Calculated properties

r2SCAN gives ordered Ge0.4Si0.6 (R-3m) a calculated lowest direct band-gap energy E_dir of 1.347 eV.
PBE gives AlInScYO6 (R3) (+1.5% uniaxial strain along [1-100]) a calculated lowest direct band-gap energy E_dir of 3.790 eV.